Simulation summary

With r2SCAN, we obtain for CaAu7In2Si2 (C2/m) a states at the Fermi level of 0.35 per eV per atom.

With r2SCAN, we obtain for EuSiTeO6 (P312) a states at the Fermi level of 0.39 per eV per atom.

With r2SCAN, we obtain for Ca5AuZn4 (P4/mmm) a states at the Fermi level of 0.63 per eV per atom.

Calculations on Y4NiPd3 (Pm) with r2SCAN yield a states at the Fermi level of 0.68 per eV per atom.

Calculations on Pd4Cu3Al (I4/mmm) with r2SCAN yield a states at the Fermi level of 0.24 per eV per atom.

With r2SCAN, we obtain for NbCoRu2 (P4/mmm) a states at the Fermi level of 0.90 per eV per atom.

Calculations on RhPd3Pt3 (R-3) with r2SCAN yield a states at the Fermi level of 1.17 per eV per atom.

Calculations on UPdAs2 (P4/nmm) with r2SCAN yield a states at the Fermi level of 0.43 per eV per atom.